Simulation summary

[r2SCAN] non-crystalline Ga-Zn oxide of metal composition Ga:Zn = 5:1, Ga atom (bonded to 5 O; 3.67 Å from the defect) at an O vacancy holding one H (charge +1; as H on metal; the missing O was bonded to 3 Ga; nearest metals Ga at 1.6 Å, Ga at 1.9 Å, Ga at 2.3 Å, Ga at 3.2 Å and Ga at 3.6 Å) (remark: such values missed their lab check; a learned potential made the glass; includes a lasting rearrangement of the glass): C_Q (e²qQ/h) of ⁷¹Ga = 13.8 MHz, EFG asymmetry parameter η = 0.40
[r2SCAN] non-crystalline In-Ga oxide of metal composition In:Ga = 1:2, Ga atom (bonded to 5 O at 1.91 to 2.03 Å), quenched sample no. 4, free of defects (remark: such values missed their lab check; a learned potential made the glass): C_Q (e²qQ/h) of ⁷¹Ga = -13.6 MHz, EFG asymmetry parameter η = 0.46
[HSE06 on r2SCAN geometries] non-crystalline Ga-Zn oxide of metal composition Ga:Zn = 2:1, Ga atom (bonded to 4 O; 3.50 Å from the defect) at interstitial H (charge +1; as a hydroxyl; nearest metals Ga at 2.4 Å, Ga at 2.5 Å, Zn at 2.5 Å, Ga at 2.6 Å and Ga at 3.4 Å) (remark: such values missed their lab check; a learned potential made the glass; includes a lasting rearrangement of the glass): C_Q (e²qQ/h) of ⁷¹Ga = -7.1 MHz
[r2SCAN] amorphous In-Ga-Zn oxide (In:Ga:Zn = 1:4:1), Ga atom (with a share of the trapped electrons; neighbours O at 1.85, 1.86 and 1.89 Å; nearest metal In at 2.53 Å; 3.61 Å from the defect) at interstitial H (charge -1; as a hydroxyl; nearest metals Ga at 2.5 Å, Ga at 2.7 Å, In at 2.7 Å, In at 2.7 Å and Zn at 2.8 Å) (remark: such values missed their lab check; a learned potential made the glass; metals trap two of the electrons, and in HSE06 such forms are almost never as stable as charge +1; includes a lasting rearrangement of the glass): C_Q (e²qQ/h) of ⁷¹Ga = -10.4 MHz, EFG asymmetry parameter η = 0.66